Simulation summary

Formula  System  Theory  Remark  Arrhenius desorption energy E_des of the gaseous product, T = 250 °C [eV]  log10[k_des(product) (s⁻¹)] at 250 °C
amorphous HfO₂ with a surface F density of 6.7 nm⁻²  reaction F* + MoOCl4 → Cl* + MoOFCl3, 1.19 nm² cell, gas at 10 Pa  transition-state theory on HSE06-D3(BJ)//r2SCAN+rVV10  not checked against measurements; one patch of a glass that a learned potential made; the slab has a lower form; with estimated vibrations  1.61  2.9
amorphous SiO2 with 4.1 OH per nm², carrying the product of O-H* + WCl5 → O-WCl4* + HCl  reaction WCl4* + H2 → WHCl3* + HCl, 1.45 nm² cell, gas at 10 Pa  transition-state theory on optB88-vdW//r2SCAN+rVV10  not checked against measurements; one patch of a glass that a learned potential made; the precursor's own reaction is doubtful; the slab has a lower form  0.46  10.9